Q: What does transition-state theory on optB88-vdW//r2SCAN+rVV10 give for the reaction MoCl5 → MoCl4* + Cl* at a full inhibitor layer of butylphosphonic acid (bound by BuPO3H2 → PC4H10O3* + ½ H2; 5.4 per nm²) on W (110), bare (supercell area 1.48 nm², p_gas = 10 Pa) (remark: not checked against measurements; a by-product's leaving isn't counted; a product has no bond to the surface, and might desorb; an unconfirmed saddle; each molecule is taken to wait as the bound ion; other bonds change too; the adsorbed precursor is ionized, so this holds only at about one per cell; the product can fall back, so it assumes a further step that takes 1 s; with estimated vibrations)?
A: The log10 of the net turnover frequency in s⁻¹ at 250 °C, neglecting competing reactions is -6.5, the log10 of the net turnover frequency in s⁻¹ at 400 °C, neglecting competing reactions is -5.3 and the log10 of the net turnover frequency in s⁻¹ at 550 °C, neglecting competing reactions is -6.1.

Task: estimate the transition-state theory on ωB97M-V//r2SCAN+rVV10 result for the reaction SiH3Me → SiH2Me* + H* (opening one of the surface's Si-Si bonds; SiH3Me = methylsilane) on Si(100)-(2×1), with one H on each dimer atom (1.18 nm² cell, gas at 10 Pa) (remark: r2SCAN+rVV10 missed its lab check on sticking probabilities).
Answer: log10 of the net turnover frequency in s⁻¹ at 150 °C, neglecting competing reactions -22.6, log10 of the net turnover frequency in s⁻¹ at 250 °C, neglecting competing reactions -17.9, log10 of the net turnover frequency in s⁻¹ at 350 °C, neglecting competing reactions -14.7 and log10 of the net turnover frequency in s⁻¹ at 450 °C, neglecting competing reactions -12.3

Q: What does transition-state theory on optB88-vdW//r2SCAN+rVV10 give for the reaction HfCp(OMe)3 → Hf(C5H5)(OMe)2* + OMe* (HfCp(OMe)3 = (cyclopentadienyl)trimethoxohafnium) on amorphous Ta2O5 with 4.7 OH per 100 Å² of surface (supercell area 1.27 nm², p_gas = 10 Pa) (remark: r2SCAN+rVV10 missed its lab check on sticking probabilities; crowded by its periodic images; includes a rearrangement of the surface; one patch of a glass that a learned potential made; the product can fall back, so it assumes a further step that takes 1 s; the saddle may be that of another motion; the slab has a lower form; with estimated vibrations)?
A: The log10 of the net turnover frequency in s⁻¹ at 150 °C, neglecting competing reactions is 2.5, the log10 of the net turnover frequency in s⁻¹ at 250 °C, neglecting competing reactions is 1.3, the log10 of the net turnover frequency in s⁻¹ at 350 °C, neglecting competing reactions is -2.0 and the log10 of the net turnover frequency in s⁻¹ at 450 °C, neglecting competing reactions is -4.4.

Q: What does transition-state theory on HSE06-D3(BJ)//r2SCAN+rVV10 give for the reaction O-H* + Si(OH)(OtBu)3 → O-Si(OtBu)3* + H2O (Si(OH)(OtBu)3 = tris(tert-butoxy)(hydroxy)silane) on amorphous SiO2 with a methylated surface, used as a model of SiOCH, having 2.8 Si-CH3 and 1.4 OH per square nanometer (supercell area 1.45 nm², p_gas = 10 Pa) (remark: r2SCAN+rVV10 missed its lab check on sticking probabilities; one patch of a glass that a learned potential made; the slab may have a lower form; with estimated vibrations)?
A: The log10 of the net turnover frequency in s⁻¹ at 150 °C, neglecting competing reactions is -11.1, the log10 of the net turnover frequency in s⁻¹ at 250 °C, neglecting competing reactions is -9.8, the log10 of the net turnover frequency in s⁻¹ at 350 °C, neglecting competing reactions is -8.9 and the log10 of the net turnover frequency in s⁻¹ at 450 °C, neglecting competing reactions is -8.2.